Compound  Space group  System  Method  Remark  Result
Sr2Ag2Ge  C2/c  (100) surface, 9.8 Å film  GGA-PBEsol  -  E$_{vac}$ − E$_{F}$ 2.40 eV
CsSc$_{3}$Cu$_{2}$Te$_{6}$ (cesium scandium copper telluride)  C2/m  neutral Te monovacancy (next to 4 Sc), 36-atom supercell, referenced to the pure elements  SCAN+rVV10  doubtful: it includes the strain energy of another functional's geometry  formation energy 3.61 eV
silver aluminum diselenide(10$\bar{1}$0)  R$\bar{3}$m  6.4 Å thick film  TPSS  -  valence band maximum below the vacuum level 4.67 eV
rutile magnesium difluoride  P4$_{2}$/mnm  O at the F position, doped with 6.25% oxygen  GGA-PBEsol  -  total magnetization of the cell 1 μ_B; maximum local spin moment 0.778 μ_B